{"formula": "GaN", "case": "As–Fe defect pair (AsN–FeGa), charge +1, spin 2, about C3v symmetry, nucleus: Ga with 4 N at 1.94 to 2.00 Å, 4.66 Å from the atom with the most spin", "xc": "PBEsol on HSE06 geometries", "remark": "may be spin-contaminated; the isotropic part lacks core polarization", "isotropic hyperfine parameter a(⁶⁹Ga) [MHz]": 1.48, "anisotropic part (A∥ − a_iso)/2 of the ⁶⁹Ga hyperfine interaction [MHz]": 0.37}